Within PET-MAD-S 1.6+D3(BJ) (machine-learned potential), ordered Mg$_{0.25}$Zn$_{0.75}$Ge$_{0.5}$Si$_{0.5}$N$_{2}$ in P1, no. 1 is found to have a formation energy of -0.8 eV per atom.